Crystal & Space group & Case & Functional & Remark & Defect formation energy [eV] \\
\hline
NiZn2O4 & Imma & neutral Zn vacancy (6-fold site), 28-atom cell, from the pure elements & r²SCAN-L & doubtful: it includes the strain energy of another functional's geometry & 5.00 \\
ordered Cd$_{0.75}$Hg$_{0.25}$Te & P3m1, trigonal & neutral cadmium vacancy defect (site 2 of 3), vs. pure elements, 32 atoms/cell & DFT-LDA & doubtful: it includes the strain energy of another functional's geometry & 2.50 \\
In8P3Sb5 & R3m & neutral P vacancy (site 2 of 3), 48-atom cell, from the pure elements & mBEEF & doubtful: it includes the strain energy of another functional's geometry & 2.22 \\
MgZrGa$_{2}$ & P4/mmm, tetragonal & neutral gallium vacancy defect, vs. pure elements, 32 atoms/cell & GGA-PBEsol & - & 1.64 \\
Nb5W & Cmmm & neutral Nb vacancy (next to 4 Nb and 4 W), 24-atom cell, W-rich & PET-OMat-S (machine-learned potential) & - & 3.62 \\
Zr$_{6}$CoAs$_{2}$ & P31m, trigonal & neutral arsenic vacancy defect, vs. pure elements, 27 atoms/cell & BEEF-vdW & doubtful: it includes the strain energy of another functional's geometry & 4.47 \\
TaNb$_{2}$N$_{3}$ & P$\bar{3}$m1, trigonal & neutral nitrogen vacancy defect (site 2 of 4), vs. pure elements, 48 atoms/cell & r²SCAN+SOC & doubtful: it includes the strain energy of another functional's geometry & 3.19 \\
ordered ZnS$_{0.5}$Se$_{0.25}$Te$_{0.25}$ & P$\bar{4}$m2, tetragonal & neutral selenium on the tellurium site, vs. pure elements, 32 atoms/cell & HSE & - & -0.70 \\
BaZnIn$_{6}$ & P4/mmm, tetragonal & neutral barium vacancy defect, vs. pure elements, 32 atoms/cell & r²SCAN & - & 2.90 \\
V$_{6}$WGe & Pm$\bar{3}$, cubic & neutral vanadium on the germanium site, vs. pure elements, 32 atoms/cell & GGA-PBEsol & - & 1.64 \\
Pt$_{7}$Sn & Fm$\bar{3}$m, cubic & neutral platinum vacancy defect (next to 12 Pt), 32-atom cell, Pt-rich growth conditions & SevenNet-0 (machine-learned potential) & - & 0.80 \\
CuGa4AlO8 & F-43m & neutral Ga vacancy, 28-atom cell, from the pure elements & GGA-PBEsol & doubtful: a missing or small moment may come from starting with too little spin, or none & 4.23 \\
ordered Ga$_{0.8}$Al$_{0.2}$P$_{0.8}$As$_{0.2}$ & I$\bar{4}$, tetragonal & neutral interstitial lithium, vs. pure elements, 30 atoms/cell & HSE & doubtful: it includes the strain energy of another functional's geometry & 0.87 \\
Ba$_{3}$Co$_{4}$Ge$_{4}$ & I$\bar{4}$3m, cubic & neutral interstitial cobalt, vs. pure elements, 33 atoms/cell & r²SCAN & doubtful: a missing or small moment may come from starting with too little spin, or none & 2.79 \\
Ta$_{2}$VPd$_{9}$ & P4/mmm, tetragonal & neutral palladium vacancy defect (site 2 of 4), vs. pure elements, 24 atoms/cell & r²SCAN & not the ground state & 2.37 \\
MgLa$_{7}$ & Fm$\bar{3}$m, cubic & neutral magnesium on the lanthanum site (next to 12 La), 32-atom cell, Mg-rich growth conditions & DFT-LDA & doubtful: it includes the strain energy of another functional's geometry & 0.18 \\